compound & symmetry & functional & ε$_1$ at 633 nm & imaginary dielectric function ε$_2$(633 nm) \\
\hline
Cu$_5$Ga & P-62m & r2SCAN & -19 & 8.8 \\
Zr$_2$Ti$_2$In & I4/mmm & r2SCAN & -0.07 & 21 \\
Ti2P & P-62m & r2SCAN & -8.1 & 23 \\
Mg$_2$Pd$_5$Bi & Pbam & r2SCAN & -9.9 & 21 \\
YCuGa$_4$ & Cmcm & r2SCAN & -9.5 & 30 \\
MgZnAl & Pnma & r2SCAN & -12 & 34 \\
La$_3$Cu$_7$Si$_4$ & C2/m & r2SCAN & 2.2 & 19 \\
MgIrIn & Pmmm & r2SCAN & -1.5 & 4.8 \\
CaMgAg2Ga2 & P-3m1 & r2SCAN & -8.5 & 12 \\
HfPd$_{14}$Zn & P4/mmm & r2SCAN & -10 & 21 \\
Nb$_2$V$_3$Cr & R-3m & r2SCAN & 1.6 & 40 \\
Sc5Mg2Rh2Ga & P4/mbm & r2SCAN & -2.5 & 15 \\
monoclinic tricobalt tetraselenide & - & r2SCAN & 4.4 & 19 \\
NbPd$_2$Pt$_3$ & P2$_1$/m & r2SCAN & 0.42 & 40 \\
Mg$_4$BiSbN & Cmcm & r2SCAN & 6.1 & 2.9 \\
SnSbP & Cm & r2SCAN+rVV10 & 0.75 & 31 \\